First-principles data

TaV2W2Si10 (C2), (001) surface by learned potential, on a structure that it relaxed and DFT didn't -> MLIP adsorption energy of H (MLIP-relaxed structure, no DFT relaxation) -0.30 eV, MLIP adsorption energy of S (MLIP-relaxed structure, no DFT relaxation) -2.25 eV, adsorption energy of H relative to that of S from a machine-learned potential, on a structure relaxed with that potential rather than DFT 1.95 eV
hexagonal ZnNdGe (P63/mmc) by DFT-r2SCAN -> average volume per atom 22 Å3/atom
monoclinic IrNiGe2 (P21/m), (101) surface, no spin by DFT-r2SCAN -> surface energy σ 1.6 J/m²
Eu2MgGa3 (Cm) by DFT-r2SCAN -> shear modulus G 33 GPa, tensile modulus 80 GPa